## Sn substituting for Cu at the Σ5 (310)[001] symmetric tilt grain boundary in θ-CuAl2, 1.1 solute atoms per nm²
DFT-r2SCAN results
remark: not checked against measurements; may include another fault beside the boundary
most-stable-site segregation energy, bulk CuAl2 same-site reference, negative when bound: -0.34 eV